| compound | symmetry | theory | result | observed |
|---|---|---|---|---|
| Mg-Cu-Sn compound Mg<sub>4</sub>Cu<sub>3</sub>Sn<sub>4</sub> | P-4m2 | r2SCAN meta-GGA | volumetric mass density 5.47 g/cm³; cohesive energy (E<sub>coh</sub>) 3.00 eV/atom; N(E<sub>F</sub>) 0.357 per eV per atom | - |
| barium lanthanum nitride (Ba<sub>2</sub>LaN<sub>2</sub>) | R-3m | r2SCAN+rVV10 | volumetric mass density 5.40 g/cm³; energy above the convex hull of competing phases 15 meV/atom; cohesive energy (E<sub>coh</sub>) 4.66 eV/atom; N(E<sub>F</sub>) 0.43 per eV per atom | - |
| TaZnAsO<sub>6</sub> | P312 | r2SCAN meta-GGA | volumetric mass density 7.10 g/cm³; energy above the convex hull of competing phases 131 meV/atom; cohesive energy (E<sub>coh</sub>) 5.25 eV/atom | - |
| Li-Ir compound LiIr<sub>3</sub> | P-3m1 | r2SCAN+rVV10 | volumetric mass density 17.49 g/cm³; energy above the convex hull of competing phases 191 meV/atom; cohesive energy (E<sub>coh</sub>) 6.07 eV/atom; N(E<sub>F</sub>) 1.08 per eV per atom | - |
| köttigite (Zn<sub>3</sub>(AsO<sub>4</sub>)<sub>2</sub>·8H<sub>2</sub>O) | - | r2SCAN+rVV10 | volumetric mass density 3.39 g/cm³; energy above the convex hull of competing phases -8 meV/atom; cohesive energy (E<sub>coh</sub>) 3.81 eV/atom | density 3.33 g/cm³ (monoclinic, 298 K) |
| InTlBr<sub>4</sub>Cl<sub>2</sub> | C2 | r2SCAN+rVV10 | volumetric mass density 4.85 g/cm³; energy above the convex hull of competing phases 18 meV/atom; cohesive energy (E<sub>coh</sub>) 2.62 eV/atom | - |
| strontium tin sulfide (Sr<sub>3</sub>Sn<sub>4</sub>S<sub>7</sub>) | Cm | r2SCAN+rVV10 | volumetric mass density 4.36 g/cm³; energy above the convex hull of competing phases 53 meV/atom; cohesive energy (E<sub>coh</sub>) 4.26 eV/atom | - |
| strontium manganese fluoride (SrMnF<sub>6</sub>) | R-3m | r2SCAN meta-GGA | volumetric mass density 4.31 g/cm³; energy above the convex hull of competing phases -143 meV/atom; cohesive energy (E<sub>coh</sub>) 4.62 eV/atom | density 4.43 g/cm³ (BaGeF6 type, powder, X-ray density) |